{"formula": "Heusler Co2FeSi", "case": "Al_Co defect, 1-in-16 replacement", "xc": "LDA", "remark": "doubtful: it includes the strain energy of another functional's geometry", "substitution energy [eV]": 1.04}
{"formula": "Ag1 Ca2 P3 Zn2", "sg": "P63/mmc, No. 194", "case": "Ge_P defect (4-fold site), 1-in-18 replacement", "xc": "BEEF-vdW", "remark": "doubtful: it includes the strain energy of another functional's geometry", "substitution energy [eV]": 1.14}
{"formula": "Al3 Cu2", "sg": "P-3m1, No. 164", "case": "Fe_Al defect (11-fold site), 1-in-18 replacement", "xc": "r²SCAN", "remark": "doubtful", "substitution energy [eV]": 0.36}
{"formula": "H3Sn2PCO3Cl2", "sg": "P-1, No. 2", "case": "As_C defect, 1-in-4 replacement", "xc": "vdW-DF", "remark": "doubtful: it includes the strain energy of another functional's geometry", "substitution energy [eV]": 3.20}
{"formula": "Hg1 Se2 Te1", "case": "As_Se defect in a sheet, 1-in-24 replacement", "xc": "r²SCAN", "substitution energy [eV]": 0.95}
{"formula": "hexagonal-diamond germanium", "sg": "P63/mmc, No. 194", "case": "Br_Ge defect, 1-in-48 replacement", "xc": "HSE06", "remark": "doubtful: it includes the strain energy of another functional's geometry", "substitution energy [eV]": 3.00}
{"formula": "Hg1 S5 Se1 Zn5", "sg": "P3m1, No. 156", "case": "Cl_S defect (site 5 of 5), 1-in-20 replacement", "xc": "r2SCAN+D3(BJ)", "remark": "doubtful", "substitution energy [eV]": 1.54}
{"formula": "Bi2 Cd1 Li2 Mg1", "sg": "P-4m2, No. 115", "case": "Be_Mg defect, 1-in-4 replacement", "xc": "GGA-PBEsol", "substitution energy [eV]": 1.54}
{"formula": "Au8 Ba3 Sn3", "sg": "P-1, No. 2", "case": "As_Sn defect (5-fold site), 1-in-6 replacement", "xc": "GGA-PBEsol", "substitution energy [eV]": 0.31}
{"formula": "Ag1 In1 Sn1 Te4", "sg": "I-4, No. 82", "case": "Ga_Sn defect, 1-in-5 replacement", "xc": "r²SCAN", "substitution energy [eV]": -0.04}
{"formula": "P7 Ru12 Sc2", "sg": "P-6, No. 174", "case": "S_P defect (7-fold site), 1-in-14 replacement", "xc": "BLYP", "remark": "doubtful: it includes the strain energy of another functional's geometry", "substitution energy [eV]": 0.80}
{"formula": "Cd2 Hg2 S3 Se1", "sg": "Pm, No. 6", "case": "I_Se defect, 1-in-4 replacement", "xc": "r²SCAN", "remark": "doubtful", "substitution energy [eV]": 0.40}